Simulation summary

DFT-PBEsol run on Ru4CoPt3Al8 [I4/mmm] finished: volume = 13.2 Å³/atom
OFR2 run on Mo₂ZrSe₈ [No. 164] finished: electron effective mass = 0.75 m_e
WC run on AlCoMn [No. 107] finished: magnetic moment = 0.99 μB/atom
DFT-HSE06 run on MoIrSi [Pnma] finished: density of states within about 0.4 eV of the Fermi level = 0.529 states/eV per atom
MACE-MPA-0 (machine-learned potential) run on AlNi₂Sr₂ [No. 71] finished: volume = 23.4 Å³/atom
BEEF-vdW run on Ni₂Fe [No. 164] finished: density of states within about 0.2 eV of the Fermi level = 0.924 states/eV per atom, mean Fermi velocity = 3.425 10⁵ m/s, spin polarisation near the Fermi level = -66.11 %, largest spin moment on one atom = 2.636 μB
EAM (force field) run on MoWCo4Ni2 [Cmmm], -1.2% biaxial strain in the (010) plane (remark: doubtful: it relaxed to a cell whose proportions differ from the given one's by over 8%) finished: volume = 12.0 Å³/atom
PET-OMat-S+D3(BJ) (machine-learned potential) run on Zn₂Be₂NaP₃ [No. 166], R-3m ordering, 100% unlike pairs finished: transverse speed of sound in a polycrystal = 3.086 km/s, elastic Debye temperature = 406.7 K
PET-OMAD-S (machine-learned potential) run on double perovskite barium zinc tungstate finished: shear modulus (Hill average) = 58.34 GPa, Young's modulus (Hill average) = 153.0 GPa, elastic constant C11 = 184.2 GPa, elastic constant C12 = 110.6 GPa, elastic constant C44 = 79.42 GPa, Poisson's ratio (Hill average) = 0.311
DFT-PBEsol run on LaIrCoO6 [P312], at 4 GPa finished: magnetic moment = 0.29 μB/atom
vdW-DF-cx run on Ga₂Ni₃Se₂ [No. 166] (remark: doubtful: it includes the strain energy of another functional's geometry) finished: formation energy = -0.24 eV/atom
DFT-HSE06 run on Sc₃LaAs₄S₄ [No. 6] finished: formation energy = -1.49 eV/atom
SOGGA11 run on PdMnO₄ [No. 14] finished: magnetic moment = 0.00 μB/atom
DSH run on CdH12TeO9 [R3], at 1.5 GPa finished: computed smallest direct gap = 7.916 eV
PET-OMat-S (machine-learned potential) run on Cu₄MgCaSr₂Sb₄ [No. 12] finished: formation energy = -0.54 eV/atom
HSE06+BSE run on KBa2O6I [R-3], +1.6% uniaxial strain along [11-20] finished: refractive index at 589 nm with excitons = 1.928
DFT-r2SCAN run on NbAl₂LiO₆ [No. 146] finished: volume = 9.4 Å³/atom
rVV10 run on SnFeH [Pmma] finished: formation energy = 0.35 eV/atom
SevenNet-l3i5 (machine-learned potential) run on Al₂PtRh₂IrMn₂ [No. 115], P-4m2 ordering, 67% unlike pairs finished: energy relative to the P-4m2 order with 100% unlike pairs = 6.695 meV/atom
GW (G0W0 from r²SCAN) run on ZrHgAg₂S₂Te₂ [No. 5] finished: computed band gap = 1.20 eV
DFT (LDA) run on Zn₃BeSe₄ [No. 215], +3% axial strain in the [001] direction finished: electron effective mass = 0.12 m_e
PET-OMat-S (machine-learned potential) run on Ta7Cr [C2/m] finished: volume = 17.5 Å³/atom
BEEF-vdW run on AlCuIrNb [No. 215] finished: density of states within about 0.4 eV of the Fermi level = 0.521 states/eV per atom, energy relative to the F-43m order = 97.06 meV/atom
PET-OMat-S (machine-learned potential) run on FeCo9Pd2 [P3m1] finished: bulk modulus = 153 GPa